Ti4RuPd in P4/mmm was studied in DFT (r2SCAN), where its density of states within about 0.2 eV of the Fermi energy equals 0.662 states/eV per atom.
NiAuAgIn2(11-20) in P3m1 (4.4-Å-thick slab) was studied in DFT-PBEsol (remark: doubtful), where its density of states within about 0.2 eV of the Fermi energy equals 0.550 states/eV per atom.
TiNiAl2(11-20) in P3m1 (9.8-Å-thick slab) was studied in DFT (r2SCAN), where its density of states within about 0.2 eV of the Fermi energy equals 0.726 states/eV per atom.
BaAu in Pnma was studied in DFT-PBEsol, where its density of states within about 0.2 eV of the Fermi energy equals 0.628 states/eV per atom.
ScNi2Zn in P4/mmm was studied in DFT-PBEsol, where its density of states within about 0.2 eV of the Fermi energy equals 0.423 states/eV per atom.
A (11-20) thin film of IrRhZn4Si2 (approx. thickness 8 Å, Co instead of the outermost Ir) was studied in hybrid DFT (HSE06), where its density of states within about 0.2 eV of the Fermi energy equals 0.230 states/eV per atom.
A (11-20) thin film of MgZnIn (approx. thickness 9 Å, Sn instead of the outermost In) was studied in DFT (r2SCAN), where its density of states within about 0.2 eV of the Fermi energy equals 0.480 states/eV per atom.
Within hybrid DFT (HSE06), Zr2InAl(110) in P4/mmm (6.5-Å-thick slab) is found to have a density of states within about 0.2 eV of the Fermi energy of 0.660 states/eV per atom.
Cu3SbTe4(100) in I-42m (6.0-Å-thick slab) was studied in DFT (r2SCAN), where its density of states within about 0.2 eV of the Fermi energy equals 0.501 states/eV per atom.
A (10-10) thin film of SmCd2 (approx. thickness 9 Å, Li instead of the outermost Cd) was studied in DFT-PBEsol, where its density of states within about 0.2 eV of the Fermi energy equals 3.710 states/eV per atom, its spin polarization ratio near the Fermi energy equals 80.61 % and its maximum site-projected spin moment equals 5.638 Bohr magnetons.
Within AM05, a (100) thin film of RuRh3 (approx. thickness 8 Å, Co instead of the outermost Ru) is found to have a density of states within about 0.2 eV of the Fermi energy of 1.637 states/eV per atom, a spin polarization ratio near the Fermi energy of -16.11 % and a maximum site-projected spin moment of 1.829 Bohr magnetons.
Within r2SCAN+rVV10, TaRh2 in Cmmm is found to have a density of states within about 0.2 eV of the Fermi energy of 0.452 states/eV per atom.
TaMo6(11-20) in R-3 (17.6-Å-thick slab) was studied in WC, where its density of states within about 0.2 eV of the Fermi energy equals 0.739 states/eV per atom.
Co3PdNi2(11-20) in P3m1 (3.8-Å-thick slab) was studied in r2SCAN+rVV10, where its density of states within about 0.2 eV of the Fermi energy equals 0.809 states/eV per atom, its spin polarization ratio near the Fermi energy equals -68.25 % and its maximum site-projected spin moment equals 2.190 Bohr magnetons.
The (111) surface of Ti3Ga in Pm-3m (13.7 Å film) was studied in hybrid DFT (HSE06), where its density of states within about 0.2 eV of the Fermi energy equals 0.841 states/eV per atom.
TaNiGe(010) in Pnma (5.6-Å-thick slab) was studied in DFT (r2SCAN), where its density of states within about 0.2 eV of the Fermi energy equals 0.678 states/eV per atom.